We ran DFT-PBEsol on Ta4Mo2C3 (P3m1, trigonal) (in the unit cell of Ta4Cr2C3) (remark: doubtful: the average over energy may be far from the value at the Fermi level itself, and can even change the other way) and found that its electronic density of states near the Fermi level (within about 0.2 eV) is 0.321 states/eV per atom.

We ran PBEsol+SOC on Co3Ni (P-6m2, hexagonal) (+1% (0001) biaxial strain, out-of-plane dimension fixed) and found that its electronic density of states near the Fermi level (within about 0.2 eV) is 0.992 states/eV per atom, its largest local magnetic moment (spin contribution) is 1.649 μB and its maximum absolute local orbital moment is 0.074 μB.

When Ce2SeH4 (R-3m) is calculated with MGGAC, the electronic density of states near the Fermi level (within about 0.2 eV) is 1.670 states/eV per atom, the spin polarization near EF is 100 % and the largest local magnetic moment (spin contribution) is 0.967 μB.

We ran DFT-PBEsol on Co2NiSn (P4/mmm, tetragonal) (in the unit cell of Co2NiGa) and found that its electronic density of states near the Fermi level (within about 0.2 eV) is 1.180 states/eV per atom, its average Fermi velocity is 1.831 10⁵ m/s, its spin polarization near EF is -62.47 % and its largest local magnetic moment (spin contribution) is 0.903 μB.

When NiCo2Ge2 (P4/mbm, tetragonal) (under an applied pressure of 5 GPa) is calculated with vdW-DF-C09, the electronic density of states near the Fermi level (within about 0.2 eV) is 0.683 states/eV per atom.

When Ta4SnC2Se (P-6m2) (-1.5% uniaxial strain along [1-100]) is calculated with DFT (r2SCAN), the electronic density of states near the Fermi level (within about 0.2 eV) is 0.376 states/eV per atom and the uniaxial stress σ (positive in tension) is -2.310 GPa.

When RhCo7 (P-6m2) (+1.2% biaxial strain in the (11-20) plane) is calculated with hybrid DFT (HSE06), the electronic density of states near the Fermi level (within about 0.2 eV) is 0.271 states/eV per atom, the spin polarization near EF is -30.76 % and the largest local magnetic moment (spin contribution) is 2.140 μB.

When UMn2 (Imma, orthorhombic) is calculated with WC, the electronic density of states near the Fermi level (within about 0.2 eV) is 1.586 states/eV per atom.

When Mg2Ti4CN (P-3m1, trigonal) (uniaxial strain ε = -3% along [0001]) is calculated with rMS-RPBEl, the electronic density of states near the Fermi level (within about 0.2 eV) is 0.625 states/eV per atom, the energy relative to the unstrained structure is 8.728 meV atom⁻¹ and the uniaxial stress σ (positive in tension) is -6.160 GPa.

We ran DFT-PBEsol on Ti3Sb (Pm-3n) (-2.4% biaxial strain in the (001) plane, other dimensions held) and found that its electronic density of states near the Fermi level (within about 0.2 eV) is 1.575 states/eV per atom and its direction-averaged in-plane stress σip (positive for tension) is -8.522 GPa.

When Sc3Ni (Cmcm, orthorhombic) ((001) in-plane biaxial strain of -4.5%) is calculated with DFT-PBEsol, the electronic density of states near the Fermi level (within about 0.2 eV) is 1.326 states/eV per atom, the energy relative to the unstrained structure is 30.59 meV atom⁻¹ and the direction-averaged in-plane stress σip (positive for tension) is -5.651 GPa.

We ran DFT-PBEsol on MoCo7 (P-6m2, hexagonal) and found that its electronic density of states near the Fermi level (within about 0.2 eV) is 0.909 states/eV per atom, its spin polarization near EF is -30.98 %, its G_VRH is 128.5 GPa, its modulus of elasticity (Hill average) is 331.0 GPa, its elastic tensor component C11 is 435.2 GPa and its elastic tensor component C12 is 186.4 GPa.